Task: estimate the r²SCAN result for Cu4CdZnSn2S8 (space group P-42m).
Answer: Sn 5s orbital occupancy per atom 1.2, centroid of the occupied Sn 5s PDOS (E<sub>VBM</sub> = 0) -9.18 eV, Sn 5p orbital occupancy per atom 2.0, S 3p orbital occupancy per atom 4.9 and centroid of the occupied S 3p PDOS (E<sub>VBM</sub> = 0) -4.09 eV

Q: What does r²SCAN give for HfSc<sub>5</sub>N<sub>4</sub> (space group C2/m, #12)?
A: The ρλ along the worst axis is 49.8 ×10⁻¹⁶ Ω m².

Task: estimate the r²SCAN result for FeRh5Ga2 (space group I4/mmm).
Answer: atomic volume 13.6 Å³/atom

Task: estimate the r2SCAN+U result for Am<sub>3</sub>Cr<sub>4</sub>LaO<sub>12</sub> (space group Pm, #6).
Answer: Am 6d orbital occupancy per atom 1.1, centroid of the occupied Am 6d PDOS (E<sub>VBM</sub> = 0) -4.76 eV, Am 5f orbital occupancy per atom 6.2, centroid of the occupied Am 5f PDOS (E<sub>VBM</sub> = 0) -0.85 eV, O 2p orbital occupancy per atom 4.9 and centroid of the occupied O 2p PDOS (E<sub>VBM</sub> = 0) -4.27 eV